r²SCAN+rVV10 gives FeSn2(110) (I4/mcm) on top of YRh2(111) (Fd-3m) a work per unit area to separate the interface into two free surfaces of 3.45 J/m^2, a shortest interatomic distance across the interface of 2.47 Å and a ΔΦ (film relative to the substrate) of 1.14 eV.

r²SCAN+rVV10 with HSE06 band edges predicts that Pm-3m KMgF3(110) on F-43m SiGe(110) has an Ev(film) - Ev(substrate) of -7.40 eV and an Ec(film) - Ec(substrate) of 1.39 eV.

r²SCAN predicts that Y solute in Mo at 550 K has an intergranular segregation free energy of -1.457 eV, a segregation energy at the most favorable site of -1.932 eV and an excess volume per solute atom of 7.679 Å3.

HSE predicts that interfacial hydrogen interstitial in the CoSi2(001)/Si0.5Ge0.5(001) contact (1.62×10¹⁴ per cm²) (remark: a nearly equal site gives another shift; the contact is strongly strained; an idealized interface; the same calculation in r2SCAN failed its lab check) has an energy change on moving from the main interface site to an interstitial site in the interior of Si0.5Ge0.5 of 1.19 eV, an E(interstitial at interface) − E(main interface site) of 0.00 eV and an energy change on moving from the main interface site to an interstitial site in the interior of CoSi2 of -0.28 eV.

r²SCAN+rVV10 gives monolayer PtS2 on Ni(100) an unrelaxed work of separation W_sep of 2.116 J/m^2, an equilibrium interlayer distance deq of 1.866 Å, a contact work function of 5.068 eV and a vacuum level (VL) shift due to the added sheet of 0.279 eV.

r²SCAN+rVV10 predicts that P6222 NbSi2(10-10) on Pnma Sb2Se3(100) (remark: this method failed a lab check: work of separation) has a work per unit area to separate the interface into two free surfaces of 1.46 J/m^2.

r²SCAN predicts that a crystalline HfTaC2 gate electrode on a-HfO2, interfacial oxygen 2 nm⁻² (remark: a learned potential made the glass) has a Φm,vac (separated metal slab) of 5.520 eV and an unrelaxed work of separation of 3.979 J/m^2.

r²SCAN+rVV10 with HSE06 band edges gives a film of TeO2(100) (P41212) on BaO(100) (Fm-3m) an Ev(film) - Ev(substrate) of -1.27 eV and an Ec(film) - Ec(substrate) of -0.37 eV.

r²SCAN+rVV10 gives the M′-fergusonite-structured YTaO4(010)/Re(0001) interface an interlayer distance at the interface of 2.20 Å.

r²SCAN+rVV10 gives Fd-3m HfW2(100) on Cmcm InPO4(011) (remark: this method failed a lab check: work of separation) a work per unit area to separate the interface into two free surfaces of 2.93 J/m^2.

r²SCAN+rVV10 predicts that LaOCl(001) (P4/nmm) on top of Ru(10-10) (P63/mmc) (remark: this method missed its lab check) has a clamped-ion relative permittivity of the film in the thickness direction of 3.95.

r²SCAN+rVV10 predicts that YbSi2(10-11) (P6/mmm) on top of Ni3Sn4(100) (C2/m) has a shortest interatomic distance across the interface of 2.23 Å and a ΔΦ (film relative to the substrate) of 0.00 eV.

r²SCAN gives interfacial selenium impurity on silicon lattice sites, Sc3Si5(11-20) on Si(001) (1.12×10¹⁴ per cm²) (remark: an idealized interface; this method failed its lab check) a solute segregation energy ΔE_seg referenced to a bulk-like site in Si of -2.90 eV, a segregation energy E_seg from the Sc3Si5 interior of -0.58 eV, a partitioning energy (bulk Sc3Si5 minus bulk Si) of -2.32 eV and a ΔφBn, doped minus clean interface of 0.03 eV.

r²SCAN gives the ScNi2/4H-SiC(0001) metal-semiconductor junction an interfacial energy σ of 1.17 J/m^2.

r²SCAN+rVV10 predicts that LaPt2(100) (Fd-3m) on top of As2Te3(001) (C2/m) (remark: this method failed a lab check: work of separation) has a work per unit area to separate the interface into two free surfaces of 2.34 J/m^2.

r²SCAN+rVV10 predicts that Pt2Si(100) (I4/mmm) on top of Cu2ZnGeS4(110) (I-42m) (remark: this method failed a lab check: work of separation) has a work per unit area to separate the interface into two free surfaces of 1.25 J/m^2.

r²SCAN with HSE06 band edges gives the Hf3Si2/Si(100) metal-semiconductor junction, with P segregated at the interface (remark: this method failed its lab check) an Ec − EF at the interface of 0.27 eV and an EF − Ev at the interface of 0.85 eV.

r²SCAN predicts that a crystalline Ni3Ta gate electrode on a-ZrO2, interfacial oxygen 2 nm⁻² (remark: a learned potential made the glass; this method failed its lab check) has an effective work function of 4.126 eV.

r²SCAN+rVV10 predicts that Cu2CdSnTe4(103) (I-42m) on top of Li2PdO2(001) (Immm) has a work per unit area to separate the interface into two free surfaces of 0.42 J/m^2, a shortest interatomic distance across the interface of 2.17 Å and an interfacial dipole of 1.11 eV.

HSE06+SOC gives the InP/In0.5625Al0.4375As0.8125P0.1875 interface grown on InP(001) an Ec(second layer) - Ec(first layer) of 0.219 eV, an Ev(first layer) - Ev(second layer) of -0.154 eV, a computed band gap of the first layer of 1.384 eV and a computed band gap of the second layer of 1.449 eV.

r²SCAN predicts that the Er5Si3/Si(111) metal-semiconductor junction, with As segregated at the interface has an interfacial energy σ of 0.04 J/m^2.

r²SCAN+rVV10 with HSE06 band edges gives a film of Cu3NbS4(110) (P-43m) on KLaS2(0001) (R-3m) an Ev(film) - Ev(substrate) of 0.39 eV and an Ec(film) - Ec(substrate) of -0.48 eV.

r²SCAN+rVV10 gives NiSi2(110) (Fm-3m) on top of NiAs(10-11) (P63/mmc) a work per unit area to separate the interface into two free surfaces of 2.36 J/m^2, a shortest interatomic distance across the interface of 2.14 Å and a ΔΦ (film relative to the substrate) of 0.09 eV.

HSE06+SOC gives Ge/Si0.21875Ge0.78125 on Ge(110) an Ec(second layer) - Ec(first layer) of -0.033 eV, an Ev(first layer) - Ev(second layer) of 0.149 eV, a computed band gap of the first layer of 0.716 eV and a computed band gap of the second layer of 0.832 eV.

r²SCAN+rVV10 with HSE06 band edges predicts that P63/mmc La(0001) on I-42d ZnGeAs2(101) (remark: this method failed a lab check: a barrier's change between two metals on one substrate) has an Ec − EF at the interface of 0.63 eV and an EF − Ev at the interface of 0.39 eV.

r²SCAN gives an Ir3Y gate electrode on a-Al2O3 (remark: a learned potential made the glass; this method failed a lab check: effective work function on HfO₂) an effective work function of 4.124 eV.

r²SCAN+rVV10 predicts that Al3Sc(111) on HfO2(001) (tetragonal zirconia structure) has an interlayer distance at the interface of 1.65 Å.

r²SCAN predicts that F as an interstitial at the interface of Al0.5Ga0.5As on GaAs(001) (1.56×10¹⁴ per cm²) has an energy change on moving from the main interface site to an interstitial site in the interior of GaAs of 0.85 eV, an E(interstitial at interface) − E(main interface site) of 0.00 eV and an energy change on moving from the main interface site to an interstitial site in the interior of Al0.5Ga0.5As of 0.06 eV.

HSE06+SOC gives the In0.0625Al0.6875Ga0.25Sb/Cd0.375Mg0.625Se0.625Te0.375 interface grown on InAs(110) an Ev(first layer) - Ev(second layer) of 1.429 eV, a computed band gap of the first layer of 1.206 eV and a computed band gap of the second layer of 2.171 eV.

r²SCAN+rVV10 predicts that WC(11-20) (P-6m2) on top of SrTl(111) (Pm-3m) has a work per unit area to separate the interface into two free surfaces of 2.44 J/m^2, a shortest interatomic distance across the interface of 2.61 Å and a ΔΦ (film relative to the substrate) of 1.21 eV.

r²SCAN with HSE06 band edges gives the Al/InGaP2(110) metal-semiconductor junction (remark: this method failed a lab check: a barrier's change between two contacts on one III–V crystal; this method failed a lab check: a barrier's change between two nitrides or other such compounds on Si or Ge) an Ec − EF at the interface of 0.83 eV and an EF − Ev at the interface of 0.90 eV.

r²SCAN+rVV10 gives Co2MnSn(110) (Fm-3m) on top of AgAlSe2(101) (I-42d) (remark: this method failed a lab check: work of separation) a work per unit area to separate the interface into two free surfaces of 1.30 J/m^2.